DFT results

We ran r²SCAN on HSE06 geometries on C-site O next to Si-site Al (O_C–Al_Si) in 4H-SiC (4H polytype, charge 0, spin 1/2, on the hexagonal site of C and the quasi-cubic site of Si, about C1 symmetry, nucleus: C with 4 Si at 1.87 to 1.89 Å, 4.6 Å from the atom with the most spin) (remark: in a test radical the isotropic part was over 25% off the all-electron value) and found that its carbon-13 contact hyperfine coupling is 21.0 MHz and its dipolar part of the ¹³C hyperfine interaction, (A∥ − A_iso)/2 is 1.61 MHz.
We ran HSE06 on a Mg substitutional next to a Be substitutional (Mg_C–Be_C) in cubic diamond (C) (charge +1, spin 1/2, about Cs symmetry, nucleus: C with 4 C at 1.53 to 1.55 Å, 2.37 Å from the atom with the most spin, mean of 2 alike) and found that its carbon-13 contact hyperfine coupling is 21.7 MHz, its dipolar part of the ¹³C hyperfine interaction, (A∥ − A_iso)/2 is 4.73 MHz, its spin-up minus spin-down electron count in the atom's Voronoi cell is 0.034 electrons, its l = 0 projected spin population in the atom's PAW sphere is 0.004 electrons and its PAW-sphere p spin population of the atom is 0.024 electrons.